compound, case, functional, remark, result
gas-phase dissociative ionization e⁻ + Si(nBu)F3 → Si(nBu)F2⁺ + F + 2 e⁻, -, PBE0-D3(BJ)//ωB97X-D3(BJ), not checked against measurements, thermochemical threshold energy at 0 K 13.75 eV
bixbyite diindium trioxide, "substitutional Al impurity at the In site (AlIn), In site with S6 symmetry, charge state +2, free-carrier scattering neglected, defect concentration 1 × 10²⁰ cm⁻³", HSE06 (partly with r²SCAN force constants) + T-matrix and Boltzmann transport, "the same calculation in r2SCAN missed its lab check on dopants that give free carriers; the defect's scattering is probably a little low; rough, as an atom is too loosely held to be harmonic", mean phonon-defect scattering rate from the force-constant change alone (0.5 THz) 4.1 ns⁻¹; mean phonon-defect scattering rate from the force-constant change alone (1 THz) 320 ns⁻¹; mean phonon-defect scattering rate from the force-constant change alone (1.5 THz) 40 ns⁻¹; mean phonon-defect scattering rate from the force-constant change alone (2 THz) 35 ns⁻¹; mean phonon-defect scattering rate from the force-constant change alone (3 THz) 110 ns⁻¹; mean phonon-defect scattering rate from the force-constant change alone (4 THz) 110 ns⁻¹
fcc Cu(001) / Al-terminated L12 Al3Sc(001) junction, "stack order bottom → top, 13:5 coincidence-lattice match, strained by at most 0.1%, twist angle 15° between consecutive crystals' close-packed rows", LAK + Landauer transport, the same calculation in r2SCAN missed its lab check on sharp joins of pure metals; an idealized interface, specific resistance 1.76 fΩ m²; mean electron reflection probability (incident from the lower Cu) 70.5 %; mean electron reflection probability (incident from the upper Al3Sc) 43.6 %; Landauer conductance per area 0.3245 ×10¹⁵ S/m²
a-Al2O3 (7.2 OH/nm²), "surface O atom (bonded to Al, and to Si of the adsorbate; accepting an H bond from O; 0.4 Å below the adsorbate-free surface's top heavy atom) beside reacted SiMe3Cl (split into C3H9Si (on O) and Cl (with no bond to the surface)), coverage = 0.90/nm2", PBEsol ΔSCF on r²SCAN+rVV10 geometries, "its lab check passed, but had no case like this; one small patch, and a learned potential made the glass; the surface is metastable, as it has a lower form; other products may be lower", "core-level O 1s binding energy (from the vacuum level of the adsorbate-free surface, calibrated to one measured line) 536.08 eV; core-level O 1s binding-energy shift (relative to the substrate's own line) 0.04 eV"